crystal  symmetry  functional  remark  result
Bi4 S3 Te3  R3m  r2SCAN with spin–orbit coupling  The undoped crystal's own electrons and holes change the coefficient by 10 μV/K or more up to 10¹⁹ per cm³ at 300 K, up to 10²⁰ at 600 K and up to 10²⁰ at 900 K, and the second set's often at heavier doping and lower temperature too. Those values, of which some even have their sign reversed, hang on the gap, and on giving electrons and holes the same relaxation time. r2SCAN usually makes a gap too narrow. HSE06 gives these bands a gap of 0.03 eV  undoped carriers of each sign (300 K) 5.9e+18 per cm³; undoped carriers of each sign (600 K) 2.6e+19 per cm³; undoped carriers of each sign (900 K) 5.4e+19 per cm³
Cu1 In1 Se4 Zn2  I-42m  HSE06 with spin–orbit coupling  -  undoped carriers of each sign (900 K) 4.7e+15 per cm³
Al1 F6 In3  Fmmm  r2SCAN with spin–orbit coupling  The undoped crystal's own electrons and holes change the coefficient by 10 μV/K or more up to 10¹⁸ per cm³ at 900 K, and the second set's often at heavier doping and lower temperature too. Those values hang on the gap, and on giving electrons and holes the same relaxation time. r2SCAN usually makes a gap too narrow. HSE06 gives these bands a gap of 1.75 eV  undoped carriers of each sign (600 K) 6.3e+14 per cm³; undoped carriers of each sign (900 K) 7.5e+16 per cm³
Ag2 Se3 Si1  P21/c  r2SCAN with spin–orbit coupling  The undoped crystal's own electrons and holes change the coefficient by 10 μV/K or more up to 10¹⁸ per cm³ at 900 K, and the second set's often at heavier doping and lower temperature too. Those values hang on the gap, and on giving electrons and holes the same relaxation time. r2SCAN usually makes a gap too narrow. HSE06 gives these bands a gap of 1.68 eV  undoped carriers of each sign (900 K) 6.1e+16 per cm³
Ba3ZnON2  P4/mmm  r2SCAN with spin–orbit coupling  The undoped crystal's own electrons and holes change the coefficient by 10 μV/K or more up to 10¹⁸ per cm³ at 600 K and up to 10¹⁹ at 900 K, and the second set's often at heavier doping and lower temperature too. Those values, of which some even have their sign reversed, hang on the gap, and on giving electrons and holes the same relaxation time. r2SCAN usually makes a gap too narrow. HSE06 gives these bands a gap of 1.21 eV  undoped carriers of each sign (300 K) 2.5e+14 per cm³; undoped carriers of each sign (600 K) 3.2e+17 per cm³; undoped carriers of each sign (900 K) 4.8e+18 per cm³
B2 Ca1 Ir2  Fddd  r2SCAN with spin–orbit coupling  The undoped crystal's own electrons and holes change the coefficient by 10 μV/K or more up to 10²¹ per cm³ at 300 K, up to 10²¹ at 600 K and up to 10²¹ at 900 K, and the second set's often at heavier doping and lower temperature too. Those values hang on the overlap, and on giving electrons and holes the same relaxation time. r2SCAN can close a real gap. HSE06 gives these bands no gap  undoped carriers of each sign (300 K) 9.7e+20 per cm³; undoped carriers of each sign (600 K) 1e+21 per cm³; undoped carriers of each sign (900 K) 1.1e+21 per cm³
La2N2Se  C2/c  HSE06 with spin–orbit coupling  -  undoped carriers of each sign (900 K) 7.2e+16 per cm³
Ba2 Bi4 Ca3  P21/c  HSE06 with spin–orbit coupling  -  undoped carriers of each sign (300 K) 3.8e+16 per cm³; undoped carriers of each sign (600 K) 3.9e+18 per cm³; undoped carriers of each sign (900 K) 2.5e+19 per cm³
beta-gold monoselenide  -  HSE06 with spin–orbit coupling  -  undoped carriers of each sign (300 K) 7.3e+17 per cm³; undoped carriers of each sign (600 K) 9.3e+18 per cm³; undoped carriers of each sign (900 K) 2.9e+19 per cm³
As3 Cd2 Sb1 Sn2  C2  HSE06 with spin–orbit coupling  -  undoped carriers of each sign (300 K) 6.5e+16 per cm³; undoped carriers of each sign (600 K) 6.7e+17 per cm³; undoped carriers of each sign (900 K) 2.3e+18 per cm³
alpha-molybdenum digermanide  -  HSE06 with spin–orbit coupling  -  undoped carriers of each sign (300 K) 1.3e+20 per cm³; undoped carriers of each sign (600 K) 1.6e+20 per cm³; undoped carriers of each sign (900 K) 2.2e+20 per cm³
SmAlGe  I41md  r2SCAN with spin–orbit coupling  The undoped crystal's own electrons and holes change the coefficient by 10 μV/K or more up to 10²⁰ per cm³ at 300 K, up to 10²⁰ at 600 K and up to 10²¹ at 900 K, and the second set's often at heavier doping and lower temperature too. Those values, of which some even have their sign reversed, hang on the overlap, and on giving electrons and holes the same relaxation time. r2SCAN can close a real gap. In the DFT code and without spin-orbit coupling, HSE06 gives these bands no gap  undoped carriers of each sign (300 K) 4.5e+19 per cm³; undoped carriers of each sign (600 K) 1e+20 per cm³; undoped carriers of each sign (900 K) 2e+20 per cm³
Au1 Rb1 Te1  Pmma  HSE06 with spin–orbit coupling  -  undoped carriers of each sign (900 K) 1.1e+16 per cm³
Ba1 Sr1 Te4  P4/nbm  r2SCAN with spin–orbit coupling  The undoped crystal's own electrons and holes change the coefficient by 10 μV/K or more up to 10¹⁸ per cm³ at 600 K and up to 10¹⁹ at 900 K, and the second set's often at heavier doping and lower temperature too. Those values hang on the gap, and on giving electrons and holes the same relaxation time. r2SCAN usually makes a gap too narrow. HSE06 gives these bands a gap of 0.94 eV  undoped carriers of each sign (300 K) 2.7e+14 per cm³; undoped carriers of each sign (600 K) 2.8e+17 per cm³; undoped carriers of each sign (900 K) 3.9e+18 per cm³
Ca3 Sn1 Te4  P4/mmm  HSE06 with spin–orbit coupling  -  undoped carriers of each sign (600 K) 6.3e+15 per cm³; undoped carriers of each sign (900 K) 1.9e+17 per cm³
S2 Sc1 Tl1  P63/mmc  HSE06 with spin–orbit coupling  -  undoped carriers of each sign (900 K) 4.4e+16 per cm³
Y2CH2  P-3m1  HSE06 with spin–orbit coupling  -  undoped carriers of each sign (300 K) 7.8e+19 per cm³; undoped carriers of each sign (600 K) 9.7e+19 per cm³; undoped carriers of each sign (900 K) 1.2e+20 per cm³
Ag2 O9 Ti4  C2/m  r2SCAN with spin–orbit coupling  -  undoped carriers of each sign (900 K) 4.6e+15 per cm³
Ag2ZnSiSe4  I-4  r2SCAN with spin–orbit coupling  -  undoped carriers of each sign (900 K) 1.4e+16 per cm³
Cu3 Sb4 Y3  I-43d  HSE06 with spin–orbit coupling  -  undoped carriers of each sign (300 K) 9.6e+14 per cm³; undoped carriers of each sign (600 K) 4.1e+17 per cm³; undoped carriers of each sign (900 K) 4.1e+18 per cm³
In4Te3  Pnnm  HSE06 with spin–orbit coupling  -  undoped carriers of each sign (300 K) 7.2e+14 per cm³; undoped carriers of each sign (600 K) 1.5e+17 per cm³; undoped carriers of each sign (900 K) 1.7e+18 per cm³
Cu2 Li1 P2 Sm1  P-3m1  r2SCAN with spin–orbit coupling  The undoped crystal's own electrons and holes change the coefficient by 10 μV/K or more up to 10²¹ per cm³ at 300 K, up to 10²¹ at 600 K and up to 10²¹ at 900 K, and the second set's often at heavier doping and lower temperature too. Those values, of which some even have their sign reversed, hang on the overlap, and on giving electrons and holes the same relaxation time. r2SCAN can close a real gap. In the DFT code and without spin-orbit coupling, HSE06 gives these bands no gap  undoped carriers of each sign (300 K) 3.6e+20 per cm³; undoped carriers of each sign (600 K) 3.8e+20 per cm³; undoped carriers of each sign (900 K) 4.3e+20 per cm³
tellurobismuthite (bismuth telluride)  -  r2SCAN with spin–orbit coupling  The undoped crystal's own electrons and holes change the coefficient by 10 μV/K or more up to 10¹⁹ per cm³ at 300 K, up to 10²⁰ at 600 K and up to 10²⁰ at 900 K, and the second set's often at heavier doping and lower temperature too. Those values hang on the gap, and on giving electrons and holes the same relaxation time. r2SCAN usually makes a gap too narrow. HSE06 gives these bands a gap of 0.10 eV  undoped carriers of each sign (300 K) 2.3e+18 per cm³; undoped carriers of each sign (600 K) 1.7e+19 per cm³; undoped carriers of each sign (900 K) 4.4e+19 per cm³
S6 Sn1 Ta3  P63/mcm  r2SCAN with spin–orbit coupling  The undoped crystal's own electrons and holes change the coefficient by 10 μV/K or more up to 10²¹ per cm³ at 300 K, up to 10²¹ at 600 K and up to 10²¹ at 900 K, and the second set's often at heavier doping and lower temperature too. Those values hang on the overlap, and on giving electrons and holes the same relaxation time. r2SCAN can close a real gap. HSE06 gives these bands no gap  undoped carriers of each sign (300 K) 2.9e+21 per cm³; undoped carriers of each sign (600 K) 2.9e+21 per cm³; undoped carriers of each sign (900 K) 2.9e+21 per cm³